| Compound | Symmetry | Method | Volume per atom [Å3/atom] |
|---|---|---|---|
| ScZn₂NiB | P4/mmm | DFT (LDA) | 12.8 |